First-principles data

CaWO3 (P21/c) / DFT-r2SCAN / N(E) within ~0.4 eV of E_F: 0.255 states/eV per atom
Sc2Ta2BC2 (P1) / DFT-PBEsol / N(E) within ~0.4 eV of E_F: 0.416 states/eV per atom
NpCu₄Al₈ (No. 139), +1.5% (001) biaxial strain / DFT-PBEsol (remark: doubtful) / N(E) within ~0.4 eV of E_F: 0.674 states/eV per atom / spin polarization near E_F: 56.58 %
Ge8SiC7 (P3m1), +1.6% biaxial strain in the (0001) plane / rev-vdW-DF2 / N(E) within ~0.4 eV of E_F: 0.248 states/eV per atom / energy relative to the unstrained structure: 5.130 meV atom⁻¹ / average in-plane stress (tensile positive): 3.709 GPa
Y₄GeBiSe₂ (No. 74), at 1.5 GPa / DFT-PBEsol / N(E) within ~0.4 eV of E_F: 0.286 states/eV per atom
BaAg₂SnSe₄ (No. 121) / BLYP / N(E) within ~0.4 eV of E_F: 0.041 states/eV per atom
Ti₃Co₅Al₄ (No. 25), +4.5% (010) biaxial strain / TASK (remark: doubtful) / N(E) within ~0.4 eV of E_F: 0.517 states/eV per atom / spin polarization near E_F: -7.25 % / largest local spin magnetic moment μ_spin: 1.213 μ_B
Ni2CoCuIn8 (P422), on the lattice of Ni2AgCuIn8 / vdW-DF2 / N(E) within ~0.4 eV of E_F: 0.780 states/eV per atom